{"formula": "Li7BiS2", "sg": "I41md", "xc": "PBE", "magnetic moment [Bohr magnetons per atom]": 0.00}
{"formula": "ScPtP", "sg": "Pnma", "xc": "r²SCAN", "magnetic moment [Bohr magnetons per atom]": 0.00}
{"formula": "Rb2U3O9", "sg": "Pmmm", "xc": "r²SCAN", "magnetic moment [Bohr magnetons per atom]": 0.00}
{"formula": "RbMnFeF6", "sg": "Imma", "xc": "r2SCAN+U", "magnetic moment [Bohr magnetons per atom]": 0.00}
{"formula": "TiMnBe", "sg": "Cmcm", "xc": "PBE", "magnetic moment [Bohr magnetons per atom]": 0.00}
{"formula": "Ba4ScMo3F20", "sg": "P-1", "xc": "r2SCAN+U", "remark": "the magnetic order is undecided", "magnetic moment [Bohr magnetons per atom]": 0.11}
{"formula": "IrBeB", "sg": "P63mc", "xc": "r²SCAN", "magnetic moment [Bohr magnetons per atom]": 0.00}
{"formula": "LuPdCd", "sg": "P-62m", "xc": "r²SCAN", "magnetic moment [Bohr magnetons per atom]": 0.00}
{"formula": "KVHCl2", "sg": "Cmcm", "xc": "r2SCAN+U+rVV10", "magnetic moment [Bohr magnetons per atom]": 0.00}
{"formula": "NaNiH3", "sg": "Pm-3m", "xc": "r2SCAN+rVV10", "magnetic moment [Bohr magnetons per atom]": 0.00}
{"formula": "CrSiO3(OH)", "sg": "Pm", "xc": "r²SCAN", "magnetic moment [Bohr magnetons per atom]": 0.00}
{"formula": "trihafnium tetranitride", "sg": "Fd-3m", "xc": "r²SCAN", "magnetic moment [Bohr magnetons per atom]": 0.00}
{"formula": "lithium osmate", "sg": "Pnma", "xc": "r²SCAN", "magnetic moment [Bohr magnetons per atom]": 0.00}
{"formula": "Rb2Sr(TeO3)2", "sg": "R-3m", "xc": "r2SCAN+rVV10", "magnetic moment [Bohr magnetons per atom]": 0.00}
{"formula": "CsKS", "sg": "P63mc", "xc": "PBE", "magnetic moment [Bohr magnetons per atom]": 0.00}
{"formula": "LaBiF8", "sg": "Cccm", "xc": "r²SCAN", "magnetic moment [Bohr magnetons per atom]": 0.00}
{"formula": "alpha-cadmium indium selenide", "xc": "r²SCAN", "magnetic moment [Bohr magnetons per atom]": 0.00}
{"formula": "Na3LiFe4O8", "sg": "P4332", "xc": "r2SCAN+U", "magnetic moment [Bohr magnetons per atom]": 0.00}
{"formula": "Mg2Mn3Fe7O16", "sg": "Cm", "xc": "r2SCAN+U", "magnetic moment [Bohr magnetons per atom]": 0.46}
{"formula": "Pd6Ga2Ge", "sg": "P-62m", "xc": "PBE", "magnetic moment [Bohr magnetons per atom]": 0.00}
{"formula": "LiNiP3O9", "sg": "R3", "xc": "r2SCAN+U", "remark": "the magnetic order is undecided", "magnetic moment [Bohr magnetons per atom]": 0.14}
{"formula": "RbKCu2F6", "sg": "I422", "xc": "r²SCAN", "magnetic moment [Bohr magnetons per atom]": 0.00}
{"formula": "yttrium metaborate", "sg": "Cc", "xc": "r²SCAN", "magnetic moment [Bohr magnetons per atom]": 0.00}
{"formula": "HgBrCl", "sg": "Cmc21", "xc": "r2SCAN+rVV10", "magnetic moment [Bohr magnetons per atom]": 0.00}
{"formula": "anhydrous cadmium sulfate", "sg": "P3121", "xc": "r²SCAN", "magnetic moment [Bohr magnetons per atom]": 0.00}
{"formula": "Si3O6N2", "sg": "Fmm2", "xc": "r²SCAN", "magnetic moment [Bohr magnetons per atom]": 0.00}
{"formula": "AlU3O6(OH)6", "sg": "R-3", "xc": "r2SCAN+U", "magnetic moment [Bohr magnetons per atom]": 0.00}
{"formula": "VIr7", "sg": "P4/mmm", "xc": "PBE", "magnetic moment [Bohr magnetons per atom]": 0.00}
{"formula": "Co2S2BrCl", "sg": "Pmm2", "xc": "r2SCAN+rVV10", "magnetic moment [Bohr magnetons per atom]": 0.00}
{"formula": "NaInF4", "sg": "P21/c", "xc": "r²SCAN", "magnetic moment [Bohr magnetons per atom]": 0.00}
{"formula": "BaFeCu5Sb2", "sg": "P4/mmm", "xc": "r2SCAN+rVV10", "magnetic moment [Bohr magnetons per atom]": 0.00}
{"formula": "CoNi2Ge3", "sg": "P63/mmc", "xc": "r²SCAN", "magnetic moment [Bohr magnetons per atom]": 0.00}